Simulation summary

## Hf dopant on the Zr site at the 180° (010) domain wall in orthorhombic Pca2_1 Hf0.5Zr0.5O2, opposite sign of tetragonal distortion in the two domains, no polar-layer offset, local Pbca structure, cations layered along [001], defect of charge 0 at fractional coordinates (0.5, 0, 0.5) of the paraelectric parent, wall area 53 Å² per defect, oxygen crosses the cation plane as the wall moves
PBEsol on r²SCAN+rVV10 geometries results
remark: not checked against measurements
Eb (wall step through the defect, easier direction): 0.771 eV
domain-wall step barrier through the defect, harder direction: 0.777 eV
overall activation energy for the domain wall to cross the defect, easier direction: 0.772 eV
maximum cumulative energy rise as the domain wall passes the defect, harder direction: 0.777 eV
domain-wall motion barrier without the defect, for the same wall area: 0.729 eV

## Gd in place of Hf paired with a vacancy of O at the 180° domain wall on (010) in polar orthorhombic (Pca21) HfO2, with the tetragonal pattern reversed and the polar layers in register, which is locally Pbca, charge +1, defect at (0, 0, 0) and (0.25, -0.25, 0.25) of the non-polar parent's cell, 3-fold O site, one defect per 53 Å² of wall, wall moving with oxygen crossing the cation plane
r²SCAN on r²SCAN+rVV10 geometries results
remark: not checked against measurements; uncorrected for its images' field, which can attract the wall
Eb (wall step through the defect, easier direction): 0.952 eV
domain-wall step barrier through the defect, harder direction: 1.075 eV
overall activation energy for the domain wall to cross the defect, easier direction: 1.032 eV
maximum cumulative energy rise as the domain wall passes the defect, harder direction: 1.075 eV